Simulation summary

| Crystal | Space group | Functional | Elastic constant C13 [GPa] | Elastic constant C33 [GPa] | Elastic constant C44 [GPa] | Drude plasma energy (mean over directions) [eV] | Drude plasma energy (in the basal plane) [eV] | Drude plasma energy (along c) [eV] |
|---|---|---|---|---|---|---|---|---|
| PtAgCu2 | P4mm | PBEsol | 167.0 | 180.9 | 93.11 | 6.822 | 6.983 | 6.489 |